Simulation summary

With r2SCAN, we obtain for BaZn2GaGe in I4mm a ρ × λ (worst axis) of 21.9 ×10⁻¹⁶ Ω m².